Computed values

gas-phase reaction Se(NMe2)2 + NH3 → Se(NH2)(NMe2) + HNMe2 by r2SCAN-D4//PBE0-D3(BJ) (remark: not checked against measurements) -> reaction enthalpy at 298 K 16.4 kJ/mol
gas-phase reaction Al(C2H5)2(CH3O) → Al(C2H5)2 + CH3O by ωB97M(2)//PBE0-D3(BJ) (remark: not checked against measurements) -> reaction enthalpy at 298 K 487.1 kJ/mol
gas-phase silylation Ru(EtCp)(dmpd) + SiH4 → Ru(EtCp)(SiH3) + Hdmpd, Hdmpd: 2,4-dimethyl-1,3-pentadiene, dmpd: 2,4-dimethylpentadienyl by PW6B95-D3(BJ)//ωB97X-D3(BJ) (remark: not checked against measurements) -> enthalpy of reaction at 298 K 209.6 kJ/mol
gas-phase protolysis Ru(C2H5)Cp(CO)2 + H2O2 → Ru(OOH)Cp(CO)2 + C2H6 by PW6B95-D3(BJ)//ωB97X-D3(BJ) (remark: the same calculation in ωB97M-V missed its lab check on transition metals' reaction enthalpies) -> enthalpy of reaction at 298 K -22.4 kJ/mol
gas-phase reaction SiCl(CH3)3 + Si(NH2)3 → Si(CH3)3 + SiCl(NH2)3, second reactant: a molecular model of a K centre, which is a threefold Si with an unpaired electron; surface modeled: silicon nitride by PBE0-D3(BJ)//ωB97X-D3(BJ) (remark: not checked against measurements) -> enthalpy of reaction at 298 K -5.8 kJ/mol
gas-phase reaction MoOF → MoF + O by CCSD(T)//PBE0-D3(BJ) (remark: not checked against measurements) -> reaction enthalpy at 298 K 638.5 kJ/mol
gas-phase reaction WBr5 + H2 → WHBr4 + HBr by r2SCAN-D4//PBE0-D3(BJ) (remark: not checked against measurements; spin-orbit coupling is treated only roughly) -> reaction enthalpy at 298 K 82.1 kJ/mol
gas-phase reaction PhEt → cyclo[C(CHCH3)CHCHCHCHCH] + H, PhEt: ethylbenzene by rev-vdW-DF2//PBE0-D3(BJ) (remark: not checked against measurements) -> reaction enthalpy at 298 K 354.6 kJ/mol
gas-phase reaction NCCHO → NCCO + H by ωB97M-V//PBE0-D3(BJ) (remark: not checked against measurements) -> reaction enthalpy at 298 K 379.9 kJ/mol
gas-phase reaction Al(CH3)F2 → AlF2 + CH3 by ωB97M(2)//PBE0-D3(BJ) (remark: not checked against measurements) -> reaction enthalpy at 298 K 355.4 kJ/mol
gas-phase reaction SiCl(CH3)3 + B(OH)(OSiH3)2 → Si(CH3)3(OB(OSiH3)2) + HCl, second reactant: a molecular model of boron's hydroxyl; surface modeled: silica by ωB97M-V//ωB97X-D3(BJ) (remark: not checked against measurements) -> enthalpy of reaction at 298 K -5.0 kJ/mol, reaction Gibbs energy Δ_rG at 100 °C and 1 bar 5.9 kJ/mol, reaction Gibbs energy Δ_rG at 200 °C and 1 bar 9.7 kJ/mol, reaction Gibbs energy Δ_rG at 300 °C and 1 bar 13.6 kJ/mol, reaction Gibbs energy Δ_rG at 400 °C and 1 bar 17.6 kJ/mol
the gas-phase reaction MoO2Br2 + Si(OH)(OSiH3)3 → MoO2(OSi(OSiH3)3)Br + HBr, second reactant: a molecular model of a lone silanol; surface modeled: silica by PW6B95-D3(BJ)//ωB97X-D3(BJ) (remark: not checked against measurements) -> enthalpy of reaction at 298 K 0.0 kJ/mol
gas-phase ligand-exchange reaction ReF6 + Al(CH3)3 → Re(CH3)F5 + Al(CH3)2F by PW6B95-D3(BJ)//ωB97X-D3(BJ) (remark: not checked against measurements; strong spin-orbit coupling is left out) -> enthalpy of reaction at 298 K -109.3 kJ/mol
gas-phase reaction Al(dmap)(CH3)2 → Al(dmap)(CH3) + CH3, dmap: 1-dimethylamino-2-propoxide by r2SCAN+rVV10//PBE0-D3(BJ) (remark: not checked against measurements) -> reaction enthalpy at 298 K 335.3 kJ/mol
gas-phase reaction SiH2(NHtBu)2 + NH3 → SiH(NH2)(NHtBu)2 + H2 by ωB97M-V//PBE0-D3(BJ) -> reaction enthalpy at 298 K -56.7 kJ/mol, reaction Gibbs free energy at 298 K and 1 bar -46 kJ/mol, reaction Gibbs free energy at 500 K and 1 bar -39 kJ/mol, reaction Gibbs free energy at 700 K and 1 bar -34 kJ/mol
the gas-phase reaction Se(NEtMe)2 → Se(NHMe)(NEtMe) + C2H4 by PBE0-D3(BJ) (remark: not checked against measurements) -> reaction enthalpy at 298 K 93.8 kJ/mol, reaction entropy change at 298 K, 1 bar 168 J/(mol K)
gas-phase protolysis CuCl + (CH3)2NNH2 → Cu(CH3N(CH3)NH) + HCl by PBE0-D3(BJ)//ωB97X-D3(BJ) (remark: the same calculation in ωB97M-V missed its lab check on transition metals' reaction enthalpies) -> enthalpy of reaction at 298 K 106.9 kJ/mol
gas-phase reaction MoO2 → MoO + O by ωB97M(2)//PBE0-D3(BJ) (remark: not checked against measurements) -> reaction enthalpy at 298 K 643.9 kJ/mol
gas-phase reaction MoO2(tBu-amd)2 + H2 → MoO2H(tBu-amd) + HtBu-amd, tBu-amd: N,N'-di-tert-butylacetamidinato by ωB97M(2)//PBE0-D3(BJ) (remark: not checked against measurements) -> reaction enthalpy at 298 K 57.8 kJ/mol
the gas-phase protolysis InF3 + HCOOH → In(HCOO)F2 + HF by PBE0-D3(BJ)//ωB97X-D3(BJ) -> enthalpy of reaction at 298 K -61.9 kJ/mol
gas-phase reaction Se(NEtMe)2 + H2O → Se(NEtMe)(OH) + HNEtMe by ωB97M(2)//PBE0-D3(BJ) (remark: not checked against measurements) -> reaction enthalpy at 298 K 23.8 kJ/mol
gas-phase ligand-exchange reaction MoF6 + AlH(CH3)2 → MoHF5 + Al(CH3)2F by PBE0-D3(BJ)//ωB97X-D3(BJ) (remark: not checked against measurements) -> enthalpy of reaction at 298 K -76.6 kJ/mol
the gas-phase reaction Mn(hfac)2 + H2O → Mn(OH)(hfac) + Hhfac, hfac: hexafluoroacetylacetonato by r2SCAN-D4//PBE0-D3(BJ) (remark: not checked against measurements) -> reaction enthalpy at 298 K 118.1 kJ/mol
gas-phase reaction MoOF4 + SiH(NH2)3 → MoH(OSi(NH2)3)F4, second reactant: a molecular model of a hydride on nitride; surface modeled: silicon nitride by PBE0-D3(BJ)//ωB97X-D3(BJ) (ωB97X-V for some structures) (remark: not checked against measurements; the new group bends back onto the metal, which a surface may not allow) -> enthalpy of reaction at 298 K -37.4 kJ/mol